Computed values

Calculations on a top Mn atom (originally bonded to 5 Cl) carrying 1 en (en = ethylenediamine) on (10-14) MnCl2 (1.58 nm² cell) with r2SCAN+rVV10 yield a q_Bader(Mn) of 1.43 e, a total Bader charge of the ligands of 0.15 e, a displacement of the Mn atom toward the vacuum of 0.19 Å, a shortest manganese–surface bond length of 2.42 Å and a residual coordination number of the Mn atom to the surface of 5.